First-principles data

Na2Ag2UTe4 in C2/m; r2SCAN+rVV10; average QTAIM atomic volume of Na: 10.6 Å^3; average QTAIM atomic volume of Ag: 21.6 Å^3; average QTAIM atomic volume of U: 22.4 Å^3; average QTAIM atomic volume of Te: 42.4 Å^3
Sc2Te3 in C2/c; r2SCAN+rVV10; average QTAIM atomic volume of Sc: 11.8 Å^3; average QTAIM atomic volume of Te: 41.7 Å^3
Au3Sb2Te2 in P-1, #2; r2SCAN+rVV10; average QTAIM atomic volume of Au: 24.7 Å^3; average QTAIM atomic volume of Sb: 25.5 Å^3; average QTAIM atomic volume of Te: 30.9 Å^3
Na2MgPb in P63/mmc; DFT-r2SCAN; average QTAIM atomic volume of Na: 11.7 Å^3; average QTAIM atomic volume of Mg: 14.7 Å^3; average QTAIM atomic volume of Pb: 75.8 Å^3
Mg3Te2Se in Cc, #9; r2SCAN+rVV10; average QTAIM atomic volume of Mg: 7.3 Å^3; average QTAIM atomic volume of Te: 57.3 Å^3; average QTAIM atomic volume of Se: 47.8 Å^3
Hf6RuAl2 in P-62m; DFT-r2SCAN; average QTAIM atomic volume of Hf: 18.1 Å^3; average QTAIM atomic volume of Ru: 24.6 Å^3; average QTAIM atomic volume of Al: 22.9 Å^3
GeP in Cmc21, #36; r2SCAN+rVV10; average QTAIM atomic volume of Ge: 17.4 Å^3; average QTAIM atomic volume of P: 26.6 Å^3
Rh5Hf4Ca in P4/mmm, #123; DFT-r2SCAN; average QTAIM atomic volume of Ca: 13.9 Å^3; average QTAIM atomic volume of Hf: 13.1 Å^3; average QTAIM atomic volume of Rh: 22.8 Å^3